Calculated properties

orthorhombic PRu5V2 in Pbam, #55
functional: r2SCAN
remark: metallic, and in good metals electrons carry most of the heat
bulk/shear modulus ratio: 2.02
longitudinal wave speed cL: 6.89 km/s
transverse sound velocity: 3.76 km/s
average speed of sound: 4.20 km/s
Debye characteristic temperature: 531 K
κL,min: 1.4 W/(m·K)